Calculated properties

When Sn_{In}–Mg_{In} in bixbyite indium(III) oxide (charge +1, spin 1/2, on the In site with 6 O at a mean 2.18 Å and the In site with 6 O at a mean 2.19 Å, about C1 symmetry, nucleus: In with 6 O at 2.11 to 2.29 Å, 2.29 Å from the atom with the most spin) is calculated with DFT-HSE06 (remark: the isotropic part lacks core polarization), the isotropic ¹¹⁵In hyperfine coupling a is -59.8 MHz and the axial ¹¹⁵In hyperfine coupling b (A∥ = a + 2b) is -2.34 MHz.
When V_{P}–S_{P} in indium phosphide (charge +1, spin 1/2, about C1 symmetry, nucleus: In with 3 P at 2.56 to 2.62 Å and 1 In at 3.23 Å, 4.08 Å from the atom with the most spin) is calculated with DD-PBE0 on HSE06 geometries (remark: this charge is never the stable one; the isotropic part lacks core polarization), the isotropic ¹¹⁵In hyperfine coupling a is 950 MHz and the axial ¹¹⁵In hyperfine coupling b (A∥ = a + 2b) is 35.8 MHz.